Calculated properties

Ga3BN4 (Cm) by hybrid DFT (HSE06) → computed least direct gap 3.64 eV
half-Heusler YPtSb by revTPSS → net moment 0.00 μB per atom